Simulation summary

When Ga7Al4As11 (Imm2, #44) is calculated with DFT-r2SCAN, the volume is 23 Å3/atom.
We ran r²SCAN+U on YNiCoO4 (P2_1/c, #14) and found that its volume is 10 Å3/atom.